Calculated properties

crystal	space group	case	method	remark	result
the reaction Ru(CH2CHCHCH2)(PhEt)* → Ru(PhEt)* + CH2CHCHCH2* on Ru(0001)	-	PhEt: ethylbenzene	rev-vdW-DF2	this method missed its lab check; a bond is so stretched that an adsorbate may be little more than its pieces; DFT didn't follow the whole path	Ea from the adsorbed reactant 0.65 eV
In-Ga-O in the amorphous phase (In:Ga at. ratio 2:1)	-	metal with a share of the trapped electrons at an O vacancy holding one H (charge -1; with two electrons trapped on metals)	HSE06 on r2SCAN geometries	such values missed their lab check; a learned potential made the glass; most sites may ionize in a larger cell; some sites aren't minima in HSE06; some sites include a lasting rearrangement of the glass; most sites are probably less stable than at charge +1	⁷¹Ga nuclear quadrupole coupling constant C_Q (mean absolute value, 16 sites with Ga in that position) 18.1 MHz; ⁷¹Ga nuclear quadrupole coupling constant C_Q (smallest absolute value, 16 sites with Ga in that position) 9.3 MHz; absolute ⁷¹Ga C_Q (highest of 16 sites where that metal is Ga) 30.8 MHz; std. dev. (1σ) of abs(C_Q) for ⁷¹Ga over 16 sites where the atom is Ga 5.7 MHz; site-averaged size of the nuclear quadrupole coupling constant C_Q of ⁷¹Ga over 11 sites with 3 O neighbors 18.8 MHz; site-averaged size of the nuclear quadrupole coupling constant C_Q of ⁷¹Ga over 4 sites with 4 O neighbors 17.4 MHz
diamond cubic Si	Fd-3m	Pt on Si's site next to Te on Si's site, charge 0	DFT-r2SCAN	such values missed their lab check; the ground state's spin is unsure; one k-point can split like atoms by about 0.3 eV; the frozen core may make Si's shifts 10 to 20% too large	average change in silicon 2p binding energy from its perfect-crystal value for 2 atoms 2.9 Å from the defect center (initial-state approximation) -0.05 eV; initial-state Si 2p core-level binding energy shift relative to the pristine crystal for an atom 3.0 Å from the defect center -0.73 eV; average change in silicon 2p binding energy from its perfect-crystal value for 2 atoms 3.2 Å from the defect center (initial-state approximation) 0.64 eV; initial-state Si 2p core-level binding energy shift relative to the pristine crystal for an atom 3.3 Å from the defect center 0.55 eV; average change in silicon 2p binding energy from its perfect-crystal value for 2 atoms 3.9 Å from the defect center (initial-state approximation) 0.10 eV; initial-state Si 2p core-level binding energy shift relative to the pristine crystal, averaged over 2 atoms at 4.0 Å from the defect center (lower value of 2 inequivalent site types at that distance) -0.15 eV
C on O's site with added H near the interface of amorphous Al2O3 on bixbyite In2O3(001)	-	2.5 Å into the bixbyite In2O3 from interface 1	DFT-r2SCAN	one site in one model; a metastable level in HSE06; the same calculation in HSE06 missed its lab check	0/-1 ionization level above the VBM of bixbyite In2O3 1.62 eV
H-capped 4H-SiC(000-1) with 9.2 H per nm² swapped for Br (one H on every top C before exchange)	-	removal of one surface atom as CBr4(g), periodic surface cell, 0.98 nm² in area	RPBE//r2SCAN+rVV10	not checked against measurements; a rebuilt layer, which a real surface needn't reach; an upper bound; on the hexagonally stacked one of this polytype's two terraces	ΔE_removal at the most favorable site found, with any ligands drawn from the surface 4.97 eV
Si2N2O	Cmc21	nearest-neighbor F_O–O_N pair, charge +1, spin 1/2, about C1 symmetry, nucleus: O with 2 Si at 1.60 to 1.64 Å, 3.51 Å from the atom with the most spin	PBEsol on HSE06 geometries	this charge is never the stable one	isotropic ¹⁷O HFCC -3.15 MHz; axial component of the ¹⁷O hyperfine tensor, (A∥ − A_iso)/2 -1.65 MHz; e²qQ/h for ¹⁷O -5.32 MHz; spin-up minus spin-down electron count in the atom's Voronoi cell 0.020 electrons
solid C15H39N4SbSi3 (SMILES C[Si](C)(C)[N]1CCN2CC[N]([Si](C)(C)C)[Sb]1[N]([Si](C)(C)C)CC2)	-	crystalline molecular solid, R-3 symmetry, primitive-cell Z = 2	r2SCAN+rVV10//rev-vdW-DF2	the same calculation in rev-vdW-DF2 missed its lab check on differences between like compounds	static sublimation energy without vibrational contributions 138.1 kJ/mol; subl. enthalpy (298 K) 134.3 kJ/mol
GaAs	-	W_i center, charge +1, spin 1/2, about C3v symmetry, nucleus: As with 4 Ga at 2.46 to 2.50 Å and 1 W at 2.89 Å, 2.89 Å from the atom with the most spin, mean of 3 alike	DFT-HSE06	the isotropic part lacks core polarization; in a test radical the isotropic part was over 25% off the all-electron value	principal HFCC A(⁷⁵As), smallest in magnitude -4.81 MHz; intermediate-magnitude principal value of the ⁷⁵As hyperfine tensor -7.56 MHz; ⁷⁵As principal hyperfine coupling constant of largest magnitude -15.5 MHz
OH-terminated α-cristobalite SiO2(101) with 4.9 single Si-OH groups per nm²	-	band of the bend of OH bonded to Si (mixed with the Si-O stretch of OH bonded to Si; motion of the slab's own bonds; 3 modes per cell) at the reacting site before the step O-H* + Hf(OMe)4 → O-Hf(OMe)3* + MeOH, computational cell 1.6 nm² in area	rev-vdW-DF2	such values missed their lab check in r2SCAN+rVV10	intensity-weighted harmonic frequency ΣI_iω_i/ΣI_i 977 cm-1
In-Ga-O in the amorphous phase (In:Ga at. ratio 1:5)	-	O atom (bonded to 1 In and 2 Ga; 2.95 Å from the defect) at an O vacancy (charge +2; the missing O was bonded to 4 Ga; nearest metals Ga at 2.1 Å, Ga at 2.3 Å, Ga at 2.4 Å, Ga at 2.7 Å and Ga at 3.1 Å)	DFT-r2SCAN	not checked against measurements; a learned potential made the glass; includes a lasting rearrangement of the glass; without the cell's charged background, about 0.2 eV higher per unit of positive charge; with the core hole its sign may differ	initial-state O 1s core-level binding energy shift relative to the O average in the defect-free film 0.29 eV; change in the atom's initial-state O 1s binding energy on introducing the defect 0.02 eV
interstitial H in amorphous In-Ga-Zn oxide (In:Ga:Zn = 2:1:1)	-	-	DD-PBE0 + transition-state theory with r2SCAN prefactors	a learned potential made the glass; the activation energy is too high, to judge by measurements	standard deviation over samples of the activation energy of the defect's diffusivity at charge +1, 100 to 400 °C 0.19 eV
gaseous MoCl2(PMe3)2	-	name: dichlorobis(trimethylphosphine)molybdenum	G0W0@ωB97X-D3(BJ)//ωB97X-D3(BJ)	not checked against measurements; a ground state's spin is unsure	ionisation energy of occupied level 7, counted from the highest, degenerate levels grouped 9.8 eV; ionisation energy of occupied level 8, counted from the highest, degenerate levels grouped 10.1 eV; ionisation energy of occupied level 9, counted from the highest, degenerate levels grouped 10.2 eV; ionisation energy of occupied level 10, counted from the highest, degenerate levels grouped 10.4 eV; ionisation energy of occupied level 11, counted from the highest, degenerate levels grouped 10.4 eV; ionisation energy of occupied level 12, counted from the highest, degenerate levels grouped 10.6 eV
amorphous HfO2 with 6.7 OH per nm²	-	band of the bend of OH bonded to two Hf (the 3rd highest in wavenumber of 5 such; 2 modes per cell) at the reacting site after the step O-H* + O-HfCl3* → (O)2HfCl2* + HCl (earlier: HfCl4 binds at O-H and loses Cl as HCl), 1.2 nm² cell	rev-vdW-DF2	not checked against measurements; one small patch, and a learned potential made the glass; the product may have lower forms	IR intensity per cell with the field normal to the surface 11 km/mol
h-BN-like BeO with 41.7% Zn substitution on the cation sublattice, layers constrained to be planar	-	zero stress, one Be28Zn20O48 special quasirandom structure (SQS)	HSE06 on r2SCAN+rVV10 geometries	not checked against measurements	relative energy with respect to the wurtzite phase 235.8 meV per formula unit
HBr adsorbed on Si-terminated HfSi(210) (axes b < c < a)	-	-	detailed balance with unit sticking on r2SCAN+rVV10//rev-vdW-DF2	the same calculation in rev-vdW-DF2 missed its lab check on binding energies	log10 k_des (s⁻¹) at 200 °C 8.3; log10 k_des (s⁻¹) at 300 °C 9.3; log10 k_des (s⁻¹) at 400 °C 10.1
TiAlN2	I41/amd	interstitial Sb diffusion, chemically ordered alloy	DFT-r2SCAN	-	Bader charge on Sb at the saddle point 0.03 e; Sb magnetic moment at the saddle point 0 μB; V_rel (saddle point) 38.4 Å^3; d_min(Sb-N) at the TS 2.02 Å; d_min(Sb-Al) at the TS 2.23 Å; d_min(Sb-Ti) at the TS 2.33 Å
the reaction N2H4* → NH2NH* + H* on Mo(110) precovered with 12.5 CO per nm²	-	1.12 nm² cell	rev-vdW-DF2	-	d(N–H) at the transition state for the bond being cleaved 1.31 Å; magnitude of the TS imaginary frequency with the slab atoms held fixed 1245 cm-1; Q_ads^TS (Bader, net) -0.11 e; zero-point energy correction to the forward activation energy -0.19 eV
Ga-Zn-O in the amorphous phase (Ga:Zn at. ratio 2:1)	-	O atom (neighbours Ga at 1.82 Å (which has 4 O), Ga at 1.92 Å (5 O), Ga at 1.94 Å (4 O); 2.7 Å from the defect) at an O vacancy (charge 0; the missing O was bonded to 2 Ga and 1 Zn; nearest metals Zn at 1.5 Å, Ga at 1.6 Å, Ga at 1.8 Å, Ga at 3.1 Å and Ga at 3.3 Å)	DFT-r2SCAN	such values missed their lab check; a learned potential made the glass	¹⁷O QCC (C_Q) 4.65 MHz; EFG asymmetry parameter η 0.71
Zn2SnO4 (P4122) with Sb on 6.25% of the Zn sites (1.5×10²¹ cm⁻³)	-	periodic array of neutral dopants, site beside 4 O, at the undoped r2SCAN lattice, site symmetry 2, no spin-orbit coupling	DFT-r2SCAN	the same calculation in HSE06 missed its lab check; the Fermi level is uncertain	Fermi energy referenced to the VBM 3.490 eV; increase in the optical absorption threshold energy 1.478 eV
amorphous InGaZnO_x (In/Ga/Zn molar ratio 3/2/1)	-	O atom (bonded to 2 In and 1 Ga; 3.13 Å from the defect) at an O vacancy (charge 0; the missing O was bonded to 2 In and 1 Ga; nearest metals In at 1.5 Å, In at 1.8 Å, Ga at 2.2 Å, In at 3.6 Å and Ga at 3.7 Å)	DFT-r2SCAN	not checked against measurements; a learned potential made the glass; the structure isn't a minimum in HSE06; with the core hole its sign may differ	initial-state O 1s core-level binding energy shift relative to the O average in the defect-free film -0.28 eV; change in the atom's initial-state O 1s binding energy on introducing the defect 0.13 eV
Zr(cyclo[CCHCHCHCH])Cl3 adsorbed on Si-terminated ZrSi2(021) (axes c < a < b)	-	-	rev-vdW-DF2	-	net Bader charge of the adsorbate -0.91 e; adsorbate-induced work function change, one adsorbate per 0.92 nm² -0.27 eV; highest unscaled harmonic adsorbate frequency ω_max 3141 cm-1
splitting of SiH3N(CH3)2* into N(CH3)2* and SiH3* on the silicon-terminated (10-12) face of NbSi2 already carrying 6.5 adsorbed bromine atoms per square nanometer	-	slab area 1.53 × 10⁻¹⁴ cm² per cell	rev-vdW-DF2	the surface itself rearranges	d(N–Si) at the transition state for the bond being cleaved 2.80 Å; magnitude of the TS imaginary frequency with the slab atoms held fixed 110 cm-1; Q_ads^TS (Bader, net) -0.99 e; zero-point energy correction to the forward activation energy -0.02 eV
zinc-blende ZnS	F-43m	Vac_Zn-mediated Ti_Zn diffusion, path: the lowest for long-range travel, charge 0	DFT-PBEsol	not checked against measurements	diffusion energy barrier 1.23 eV
bare cubic TaN(100), distorted	-	reaction MoO2Cl2 → MoO2Cl* + Cl* (dissociative adsorption), slab model with a 1.54 nm² lateral cell	transition-state theory on rev-vdW-DF2//r2SCAN+rVV10	r2SCAN+rVV10 missed its lab check on barriers; its electronic state is in doubt; other bonds change too; the ideal slab's distortion is peculiar to this cell; the saddle may be that of another motion	log10 of the rate constant in s⁻¹ from the adsorbed state at 100 °C -0.2; log10 of the rate constant in s⁻¹ from the adsorbed state at 200 °C 2.5; log10 of the rate constant in s⁻¹ from the adsorbed state at 300 °C 4.3; log10 of the rate constant in s⁻¹ from the adsorbed state at 400 °C 5.5
gaseous Ge(NMe2)	-	name: (dimethylamido)germanium	G0W0@ωB97X-D3(BJ)//ωB97X-D3(BJ)	not checked against measurements	ionisation energy of occupied level 7, counted from the highest, degenerate levels grouped 14.1 eV; ionisation energy of occupied level 8, counted from the highest, degenerate levels grouped 14.3 eV; ionisation energy of occupied level 9, counted from the highest, degenerate levels grouped 15.4 eV; ionisation energy of occupied level 10, counted from the highest, degenerate levels grouped 15.7 eV; ionisation energy of occupied level 11, counted from the highest, degenerate levels grouped 16.9 eV; ionisation energy of occupied level 12, counted from the highest, degenerate levels grouped 20.6 eV
diffusion of the pair of substitutional C and a vacancy on Si sites along the (011) twin boundary in C54 TiSi2	-	a < b < c	RPBE	not checked against measurements	energy of the defect at the boundary minus that of the same defect in bulk TiSi2 -0.10 eV
wurtzite AlN with Zn on 16.7% of the cation sites and Ti on 16.7% of the cation sites	-	(0001) film at 0% biaxial strain, one quasi-random Al32Zn8Ti8N48 cell, uniform polarization reversal through the layered hexagonal structure	DFT (LDA)	the same calculation in r2SCAN+rVV10 missed its lab check; real films switch at far lower fields	ideal coercive field from the steepest point of the switching energy profile, forward 26.4 MV/cm; ideal coercive field from the steepest point of the switching energy profile, backward 25.7 MV/cm
a bilayer of GaSe-type In2SeTe (Se-In-In-Te from the bottom) in AbbA AccA stacking	-	sites lettered from the bottom, anions in capitals	HSE06-D3(BJ) on r2SCAN+rVV10 geometries	not checked against measurements; sensitive to the layer spacing, which this method didn't relax	ΔE w.r.t. AbbA BaaB stacking 147.18 meV per unit cell
amorphous In-Ga oxide (In:Ga = 1:1)	-	O atom (bonded to 3 Ga; 3.87 Å from the defect) at interstitial H (charge -1; as H on metal; nearest metals In at 1.8 Å, In at 2.1 Å, Ga at 2.7 Å, In at 3.2 Å and Ga at 3.4 Å)	DFT-r2SCAN	not checked against measurements; a learned potential made the glass; usually not the lowest form at this charge; includes a lasting rearrangement of the glass; without the cell's charged background, about 0.2 eV higher per unit of positive charge; with the core hole its sign may differ	initial-state O 1s core-level binding energy shift relative to the O average in the defect-free film -0.47 eV; change in the atom's initial-state O 1s binding energy on introducing the defect 0.02 eV
the reaction CH3C(CH2)2NH2* → CH3C(CH)(CH2)NH2* + H* on Pt(111)	-	-	optB88-vdW//rev-vdW-DF2	the same calculation in rev-vdW-DF2 missed its lab check	Ea from the adsorbed reactant 1.37 eV
reaction cyclo[C(CH)CCCHCH]* → CHCCHCHCC* on Al-terminated D023-ZrAl3(110)	-	-	RPBE//rev-vdW-DF2	not checked against measurements	energy change of the surface reaction, each species adsorbed on its own 0.76 eV
A-La2O3	-	Fe_La center, charge +1, spin 3, about Cs symmetry, nucleus: O with 1 Fe at 1.90 Å and 3 La at 2.49 to 2.67 Å, 1.9 Å from the atom with the most spin, mean of 2 alike	DFT-HSE06	-	oxygen-17 hyperfine interaction tensor eigenvalue closest to zero -6.77 MHz; oxygen-17 hyperfine interaction tensor eigenvalue with the middle absolute value -9.78 MHz; largest-magnitude principal value of the ¹⁷O hyperfine tensor -10.3 MHz; core spin-polarisation contribution to A_iso(¹⁷O) 5.25 MHz